Simulation summary

1. bare a-HfO2, tetrakis(dimethylamido)hafnium adsorbed on a full inhibitor layer of (dimethylamino)trimethylsilane (bound by SiMe3(NMe2) → SiC3H9* + C2H6N*; 0.8 per nm²), 1.19 nm² periodic slab model: transition-state theory on ωB97M-V//r2SCAN+rVV10 (remark: not checked against measurements; one patch of a glass that a learned potential made; with estimated vibrations) Arrhenius desorption activation energy of the intact molecule at 250 °C 2.27 eV, decadic logarithm of the molecular desorption rate constant in s⁻¹ at 150 °C -1.4, decadic logarithm of the molecular desorption rate constant in s⁻¹ at 250 °C 3.8, decadic logarithm of the molecular desorption rate constant in s⁻¹ at 350 °C 7.3
2. clean TiN(100) surface, bis(ethylcyclopentadienyl)ruthenium adsorbed on a full inhibitor layer of methanesulfonic acid (bound by MeSO3H → CH3SO3* + ½ H2; 5.6 per nm²), less one molecule per cell,, 1.78 nm² periodic slab model: transition-state theory on optB88-vdW//r2SCAN+rVV10 (remark: not checked against measurements; with estimated vibrations) Arrhenius desorption activation energy of the intact molecule at 250 °C 0.95 eV, decadic logarithm of the molecular desorption rate constant in s⁻¹ at 150 °C 6.9, decadic logarithm of the molecular desorption rate constant in s⁻¹ at 250 °C 9.1, decadic logarithm of the molecular desorption rate constant in s⁻¹ at 350 °C 10.6